With GGA-PBEsol, we obtain for Pb3SnS4 [P4/mmm] (+2.4% biaxial strain in the (110) plane) (remark: doubtful: the k-mesh, or the interpolation on it, may be too coarse) a mean nearest-neighbour (NN) spacing of 2.916 Å, a shortest Pb–neighbor distance in the first coordination shell of 2.915 Å and a d_max from Pb to its first coordination shell of 3.072 Å.

Calculations on Te5Se7 [P1] (+2% biaxial strain in the (001) plane, other dimensions held) with GGA-PBEsol yield a mean nearest-neighbour (NN) spacing of 2.559 Å, a shortest Se–neighbor distance in the first coordination shell of 2.467 Å and a d_max from Se to its first coordination shell of 2.696 Å.

Calculations on an ultrathin sheet of MoSeTe with GGA-PBEsol yield a mean nearest-neighbour (NN) spacing of 2.593 Å, a vertical distance between the top and bottom atoms of 3.598 Å, a lattice parameter along the a axis of 3.316 Å and a ⟨d⟩ from the Mo site to its 6 NNs of 2.630 Å.

With r²SCAN, we obtain for orthorhombic cesium yttrium mercury selenide CsYHgSe3 [No. 63] (+2% biaxial strain in the (001) plane, other dimensions held) a mean nearest-neighbour (NN) spacing of 2.878 Å, a shortest Hg–neighbor distance in the first coordination shell of 2.601 Å and a d_max from Hg to its first coordination shell of 2.772 Å.

With GGA-PBE, we obtain for double perovskite Cs2AgAsCl6 (+2.4% uniaxial strain along [001], other dimensions held) a mean nearest-neighbour (NN) spacing of 2.801 Å, a shortest Cs–neighbor distance in the first coordination shell of 3.738 Å and a d_max from Cs to its first coordination shell of 3.781 Å.

With GGA-PBE, we obtain for monoclinic titanium platinum silicide Ti3PtSi4 [No. 6] (+1.5% uniaxial strain along [010], other dimensions held) a mean nearest-neighbour (NN) spacing of 2.494 Å, a shortest Si–neighbor distance in the first coordination shell of 2.459 Å and a d_max from Si to its first coordination shell of 2.849 Å.

With GGA-PBEsol, we obtain for Ba2HfNbO6 [P4/mmm] (+2.25% shear strain between [001] and [110]) a mean nearest-neighbour (NN) spacing of 2.215 Å, a shortest Nb–neighbor distance in the first coordination shell of 2.033 Å and a d_max from Nb to its first coordination shell of 2.058 Å.

With GGA-PBE, we obtain for high tridymite (silica) (-3% biaxial strain in the (11-20) plane, other dimensions held) a mean nearest-neighbour (NN) spacing of 1.591 Å, a shortest Si–neighbor distance in the first coordination shell of 1.588 Å and a d_max from Si to its first coordination shell of 1.595 Å.

With GGA-PBEsol, we obtain for monoclinic indium aluminum oxide InAlO3 [No. 12] (+4.5% uniaxial strain along [001], other dimensions held) a mean nearest-neighbour (NN) spacing of 1.872 Å, a shortest Al–neighbor distance in the first coordination shell of 1.789 Å and a d_max from Al to its first coordination shell of 1.839 Å.

Calculations on orthorhombic barium iron sulfide BaFe2S3 [No. 63] (+4.5% shear strain between [100] and [001]) with GGA-PBEsol yield a mean nearest-neighbour (NN) spacing of 2.290 Å, a shortest Ba–neighbor distance in the first coordination shell of 3.110 Å and a d_max from Ba to its first coordination shell of 3.857 Å.

Calculations on rhombohedral AgCrS2 (silver chromium disulfide) [No. 160] (+1.5% uniaxial strain along [1-100], other dimensions held) with GGA-PBEsol yield a mean nearest-neighbour (NN) spacing of 2.382 Å, a shortest S–neighbor distance in the first coordination shell of 2.361 Å and a d_max from S to its first coordination shell of 2.662 Å.

Calculations on an ultrathin sheet of ZrS2 (zirconium disulfide) (+1.2% uniaxial strain in its plane, at right angles to a shortest lattice vector) with GGA-PBEsol yield a mean nearest-neighbour (NN) spacing of 2.550 Å, a vertical distance between the top and bottom atoms of 2.881 Å, a shortest S–neighbor distance in the first coordination shell of 2.550 Å, a d_max from S to its first coordination shell of 2.560 Å and a resulting in-plane strain in the transverse direction of -0.219 %.

Calculations on ReCrO4 [Immm] (+2.25% uniaxial strain along [001], other dimensions held) with GGA-PBE yield a mean nearest-neighbour (NN) spacing of 1.945 Å, a shortest Cr–neighbor distance in the first coordination shell of 1.916 Å and a d_max from Cr to its first coordination shell of 2.173 Å.

Calculations on trigonal YbMn2SbBi [No. 156] (+1.6% uniaxial strain along [0001], other dimensions held) with GGA-PBEsol yield a mean nearest-neighbour (NN) spacing of 2.749 Å, a shortest Yb–neighbor distance in the first coordination shell of 3.138 Å and a d_max from Yb to its first coordination shell of 3.172 Å.

With GGA-PBE, we obtain for cubic YNiBi intermetallic [No. 216] (on the lattice of YPdBi) a mean nearest-neighbour (NN) spacing of 2.912 Å and a ⟨d⟩ from the Ni site to its 8 NNs of 2.912 Å.

With GGA-PBEsol, we obtain for an ultrathin sheet of AlOCl (aluminum oxychloride) (on the lattice of VOCl) a mean nearest-neighbour (NN) spacing of 2.083 Å, a vertical distance between the top and bottom atoms of 4.882 Å and a ⟨d⟩ from the Al site to its 6 NNs of 2.097 Å.

With r²SCAN, we obtain for Na3V6N11 [P4bm] (-3% uniaxial strain along [100], other dimensions held) a mean nearest-neighbour (NN) spacing of 1.890 Å, a shortest N–neighbor distance in the first coordination shell of 1.752 Å and a d_max from N to its first coordination shell of 1.860 Å.

With GGA-PBEsol, we obtain for monoclinic Ga3Al2P4As [No. 8] (+3% uniaxial strain along [001], other dimensions held) a mean nearest-neighbour (NN) spacing of 2.385 Å, a shortest P–neighbor distance in the first coordination shell of 2.369 Å and a d_max from P to its first coordination shell of 2.419 Å.

With GGA-PBEsol, we obtain for tetragonal AgGaSn intermetallic [No. 107] (+2% biaxial strain in the (001) plane, other dimensions held) a mean nearest-neighbour (NN) spacing of 2.911 Å, a shortest Ga–neighbor distance in the first coordination shell of 2.817 Å and a d_max from Ga to its first coordination shell of 3.224 Å.

With GGA-PBE, we obtain for HgZn4Se4Te [Imm2] (+2.4% biaxial strain in the (001) plane, other dimensions held) a mean nearest-neighbour (NN) spacing of 2.580 Å, a shortest Te–neighbor distance in the first coordination shell of 2.678 Å and a d_max from Te to its first coordination shell of 2.679 Å.

Calculations on rhombohedral InGaPSb [No. 160] (+6.75% shear strain between [0001] and [1-100]) with GGA-PBE yield a mean nearest-neighbour (NN) spacing of 2.587 Å, a shortest P–neighbor distance in the first coordination shell of 2.543 Å and a d_max from P to its first coordination shell of 2.590 Å.

Calculations on delta-molybdenum mononitride [No. 186] (-3% uniaxial strain along [0001], other dimensions held) with r²SCAN yield a mean nearest-neighbour (NN) spacing of 2.120 Å, a shortest Mo–neighbor distance in the first coordination shell of 2.109 Å and a d_max from Mo to its first coordination shell of 2.181 Å.

Calculations on stannite-type CZTS (+0.75% shear strain between [110] and [001]) with GGA-PBEsol yield a mean nearest-neighbour (NN) spacing of 2.304 Å, a shortest Sn–neighbor distance in the first coordination shell of 2.442 Å and a d_max from Sn to its first coordination shell of 2.445 Å.

With GGA-PBEsol, we obtain for monoclinic Ag5CuSn2 intermetallic [No. 11] (+2.4% uniaxial strain along [001], other dimensions held) a mean nearest-neighbour (NN) spacing of 2.860 Å, a shortest Ag–neighbor distance in the first coordination shell of 2.823 Å and a d_max from Ag to its first coordination shell of 3.154 Å.